Computed values

According to DFT (r2SCAN), F replacing N near the interface between an Al₂O₃ overlayer and GaN(0001) (4.7 Å into the GaN from interface 1, the Ga face, (0001), of GaN against Al2O3) (remark: one site in one model; the same calculation in HSE06 missed its lab check) has a transition level above valence band of GaN (+2/0) of 2.00 eV.
At the DFT (r2SCAN) level, an N vacancy near the interface of Si3N4 on GaN(1-100) (1.6 Å into the GaN from interface 2, at a site bonded to 4 Ga) (remark: one site in one model; one charge is only metastable; the same calculation in HSE06 missed its lab check) shows a transition level above valence band of GaN (-1/-2) of 3.45 eV.
According to DFT (r2SCAN), the Ga vacancy-2H complex in the near-interface region of Al₂SiO₅ on GaN(0001) (3.5 Å into the GaN from interface 1, the Ga face, (0001), of GaN against Al2SiO5) (remark: one site in one model; a metastable level in HSE06; a broken-symmetry spin state; the same calculation in HSE06 missed its lab check) has a transition level above valence band of GaN (+1/0) of 0.07 eV.
According to HISS, a Ga vacancy near the interface of SiO2 on the polar faces of GaN (0.6 Å into the GaN from interface 1, the Ga face, (0001), of GaN against SiO2, at a site bonded to 3 N + 1 O) (remark: one site in one model; includes a wider rearrangement of the stack; the same calculation in HSE06 missed its lab check) has a transition level above valence band of GaN (+1/-2) of 3.08 eV.
At the hybrid DFT (HSE06) level, an N vacancy near the interface of pseudomorphic Al0.5Ga0.5N on GaN(0001) (6.0 Å into the Al0.5Ga0.5N from interface 1, the Ga face, (0001), of GaN against Al0.5Ga0.5N, at a site bonded to 2 Al + 2 Ga) (remark: one site in one model; a metastable level; this method missed its lab check) shows a transition level above valence band of GaN (+3/+2) of 0.79 eV, a transition level below conduction band of GaN (+3/+2) of 2.43 eV, a transition level above valence band of Al0.5Ga0.5N (+3/+2) of 1.02 eV, a transition level below conduction band of Al0.5Ga0.5N (+3/+2) of 3.13 eV, a transition level above valence band of GaN (+2/+1) of 0.60 eV and a transition level below conduction band of GaN (+2/+1) of 2.61 eV.
At the TASK level, an O vacancy near the interface of HfO2 on GaN(0001) (0.8 Å into the amorphous HfO2 from interface 1, the Ga face, (0001), of GaN against HfO2) (remark: one site in one model; a metastable level in HSE06; includes a wider rearrangement of the stack; a lower structure may be missing; the same calculation in HSE06 missed its lab check) shows a transition level above valence band of GaN (+2/+1) of 1.53 eV.
According to TASK, Ga vacancy point defect near the junction of GaN(0001) and Al₀.₂₅Ga₀.₇₅N lattice-coherent with it in the plane (4.2 Å into the GaN from interface 2, the N face, (000-1), of GaN against Al0.25Ga0.75N, at a site bonded to 4 N) (remark: one site in one model; a metastable level in HSE06; a broken-symmetry spin state; the same calculation in HSE06 missed its lab check) has a transition level above valence band of GaN (+1/0) of 0.07 eV.